First-principles data

Within HSE06, La4SnSe3 in I4/mmm is found to have a cell volume per atom of 30.1 Å^3/atom.

Within PBEsol, HfTa2CN2 in Immm is found to have a compression modulus of 308 GPa.

TaIrAuNi in I-4m2 was studied in r2SCAN, where its cell volume per atom equals 14.7 Å^3/atom.

Within LDA, full-Heusler TiFe2Si is found to have a cell volume per atom of 10.8 Å^3/atom.